Calculations on rhombohedral CaBi₂MnO₆ (No. 146) with r²SCAN+U and HSE06 yield a largest longitudinal e of 4.49 C/m², a size of hydrostatic d of 22.9 pC/N, a largest longitudinal g of 123 mV m/N, a largest thickness coupling k2 of 29.4 % and a largest shear thickness coupling k2 of 66.5 %.
Calculations on rhombohedral Ba₄Ta₂WO₁₂ (No. 160) with r2SCAN yield a largest longitudinal e of 0.43 C/m², a largest longitudinal d of 3.8 pC/N, a largest shear d of 7.5 pC/N, a size of hydrostatic d of 1.6 pC/N, a largest longitudinal g of 8.2 mV m/N and a largest thickness coupling k2 of 0.2 %.
Calculations on rhombohedral Zn₄TeSe₃ (No. 160) with r²SCAN+rVV10 and r²SCAN yield a largest longitudinal e of 0.05 C/m², a largest longitudinal d of 0.3 pC/N, a largest shear d of 0.3 pC/N, a size of hydrostatic d of 0.5 pC/N, a largest longitudinal g of 4.1 mV m/N and a largest thickness coupling k2 of 0.0 %.
With r2SCAN, we obtain for cubic VIrSn (No. 216) a largest longitudinal e of 2.32 C/m², a largest longitudinal d of 20.4 pC/N, a largest shear d of 35.3 pC/N, a size of hydrostatic d of 0.0 pC/N, a largest longitudinal g of 44.2 mV m/N and a largest thickness coupling k2 of 5.1 %.
Calculations on hexagonal Ca₂Mo₃O₈ (No. 186) with r²SCAN+U and HSE06 yield a largest longitudinal e of 0.33 C/m², a largest longitudinal d of 5.3 pC/N, a largest shear d of 7.8 pC/N, a size of hydrostatic d of 1.7 pC/N, a largest longitudinal g of 75.5 mV m/N and a largest thickness coupling k2 of 1.3 %.
Calculations on triclinic CaWON₂ (No. 1) with r2SCAN yield a largest longitudinal e of 5.60 C/m², a largest longitudinal d of 35.0 pC/N, a largest shear d of 52.4 pC/N, a size of hydrostatic d of 26.1 pC/N, a largest longitudinal g of 70.3 mV m/N and a largest thickness coupling k2 of 27.0 %.
Calculations on cubic SrCaAuBi (No. 216) with r²SCAN+rVV10 and r²SCAN yield a largest longitudinal e of 0.06 C/m², a size of hydrostatic d of 0.0 pC/N, a largest longitudinal g of 5.1 mV m/N, a largest thickness coupling k2 of 0.0 %, a largest shear thickness coupling k2 of 0.0 % and a largest clamped film e31f of 0.07 C/m².
Calculations on Hf2Pd2InSb (I-42d) with r2SCAN yield a largest longitudinal e of 0.13 C/m², a largest longitudinal d of 0.9 pC/N, a largest shear d of 1.7 pC/N, a size of hydrostatic d of 0.0 pC/N, a largest longitudinal g of 4.7 mV m/N and a largest thickness coupling k2 of 0.0 %.